{"compound": "AuIn2SnBi", "space_group": "P3m1", "method": "r2SCAN+rVV10", "density of electronic states g(E) within roughly 0.2 eV on either side of the Fermi level [states/eV per atom]": 0.462}
{"compound": "Y2AsBi", "space_group": "P4/mmm", "method": "HSE03", "density of electronic states g(E) within roughly 0.2 eV on either side of the Fermi level [states/eV per atom]": 0.077}